Simulation summary

The reaction MoCl4* + H2 → MoHCl3* + HCl on amorphous Si3N4 with 4.3 NH2 and 4.3 NH per nm², carrying the product of N-H* + MoCl5 → N-MoCl4* + HCl (1.16 nm² cell) was studied in optB88-vdW//r2SCAN+rVV10 (remark: not checked against measurements; its edge-sharing tetrahedra may be unusually reactive; one patch of a glass that a learned potential made; the adsorbed by-product has given its proton to another atom; the precursor's own reaction is doubtful; the slab has a lower form), where its ΔE, separated reactants → adsorbed products equals 0.65 eV and its energy cost of desorbing the volatile by-product equals 0.42 eV.